Computed values

HSE06 predicts that MgCd2SeTe2 (Imm2, #44) has a computed band-gap energy of 1.90 eV. PBEsol gives Zn2SSe (I-42d, #122) (biaxially strained by +1% in the (110) plane) a computed band-gap energy of 1.54 eV. HSE06 gives Lu3Al (Pm-3m, #221) (in the La3Al lattice) a computed band-gap energy of 0.00 eV. vdW-DF-cx predicts that CuNi2Co3 (P4/mmm, #123) has a computed band-gap energy of 0.00 eV. HSE06 predicts that LaCo2In2B (P4/mmm, #123) has a computed band-gap energy of 0.00 eV. PBEsol gives CdZn4Se4Te (R3m) (+0.8% biaxial strain in the (11-20) plane) a computed band-gap energy of 0.00 eV. v2-sregTM gives ZrSi2CGe2 (Imm2, #44) a computed band-gap energy of 0.00 eV. r²SCAN gives Zr2AgCu (P4/mmm, #123) a computed band-gap energy of 0.00 eV. HSE06 gives NiAs-type VS a computed band-gap energy of 0.00 eV. r²SCAN gives HfGa5 (Cmmm, #65) (in the HfAl5 lattice) a computed band-gap energy of 0.00 eV. GW (G₀W₀@HSE06) predicts that Sr2HfS4 (Pbam, #55) (uniaxial strain ε = -0.5% along [010]) has a computed band-gap energy of 2.91 eV. vdW-DF3-opt1 gives Hf2GaSb3 (P-4m2) (at 3 GPa) a computed band-gap energy of 0.00 eV.